formula, symmetry, system, functional, remark, result
HfCoNiSi2, C2/m, -, PBEsol, -, average DOS within approximately ±0.2 eV of the Fermi level 0.712 states/eV per atom
tetragonal LaCo₂Ge₂, I4/mmm, "(100) slab, film thickness 4.0 Å", r2SCAN, doubtful, average DOS within approximately ±0.2 eV of the Fermi level 1.091 states/eV per atom
tetragonal SrNi₂Ge₂, I4/mmm, "(101) slab, film thickness 7.7 Å", PBE, -, average DOS within approximately ±0.2 eV of the Fermi level 0.632 states/eV per atom
Ag, -, "(001) film, about 8 Å thick", WC, -, average DOS within approximately ±0.2 eV of the Fermi level 0.287 states/eV per atom
orthorhombic Ru₂Pt, Immm, "(001) slab, film thickness 4.1 Å", r2SCAN+D3(BJ)-ATM, -, average DOS within approximately ±0.2 eV of the Fermi level 1.656 states/eV per atom
rhombohedral CaNiPI, R3m, "two-dimensional crystal, 3 monolayers", PBE, -, average DOS within approximately ±0.2 eV of the Fermi level 0.798 states/eV per atom; spin polarization near EF 8.20 %; maximum local spin moment 0.313 μB
trigonal HfNbCN, P3m1, "(112̄0) slab, film thickness 4.6 Å", PBE, -, average DOS within approximately ±0.2 eV of the Fermi level 0.749 states/eV per atom
CsCl-type LiAg, -, "(110) slab, film thickness 4.4 Å", PBE+D3, doubtful, average DOS within approximately ±0.2 eV of the Fermi level 0.309 states/eV per atom
trigonal CoTe₂, P3̄m1, -, rev-vdW-DF2, -, average DOS within approximately ±0.2 eV of the Fermi level 0.505 states/eV per atom; mean magnitude of the group velocity on the Fermi surface 5.680 10⁵ m/s
Zn, -, "(0001)-oriented film, ≈7-Å-thick layer", PBEsol, -, average DOS within approximately ±0.2 eV of the Fermi level 0.219 states/eV per atom
NbB2, -, "(11-20) film, about 9 Å thick, with W for the outermost Nb", LDA (VWN), -, average DOS within approximately ±0.2 eV of the Fermi level 0.404 states/eV per atom
TaSnSe4, P2/m, "sheet, 1 layer", PBE, -, average DOS within approximately ±0.2 eV of the Fermi level 0.419 states/eV per atom
tetragonal TiV₄Si₃, I4/mcm, "(101) slab, film thickness 6.3 Å", PBE, -, average DOS within approximately ±0.2 eV of the Fermi level 1.029 states/eV per atom
fluorite-type PtSn₂, -, -, LDA, -, average DOS within approximately ±0.2 eV of the Fermi level 0.339 states/eV per atom; mean magnitude of the group velocity on the Fermi surface 8.917 10⁵ m/s
monoclinic RuNiGeSi, P2₁/m, -, optB86b-vdW, -, average DOS within approximately ±0.2 eV of the Fermi level 0.375 states/eV per atom
orthorhombic AgCuAl₂, Imm2, -, PW91, -, average DOS within approximately ±0.2 eV of the Fermi level 0.253 states/eV per atom; mean magnitude of the group velocity on the Fermi surface 9.164 10⁵ m/s; Voigt–Reuss–Hill shear modulus 37.40 GPa; Young's modulus E in the Hill approximation 99.97 GPa; Poisson's ratio νH in the Hill approximation 0.337; longitudinal wave velocity of the polycrystalline aggregate 5.002 km s⁻¹